Computed values

H_i near the a-HfO2/a-In2O3 interface, within amorphous In2O3, 3.2 Å off interface 1, attached to 1 O in charge state q = +1, to 1 In in charge state q = -1 by HSE06 hybrid DFT (remark: one site in one model; shallow levels aren't counted) => Fermi-level-independent charge state in the band gap of amorphous In2O3 1 e